Computed values

When BaSr3N2FBr (P2/m) is calculated with HSE, the formation energy is -1.6 eV atom⁻¹.
When Cu2SiSeTe2 (Cmc21) is calculated with r²SCAN, the formation energy is -0.2 eV atom⁻¹.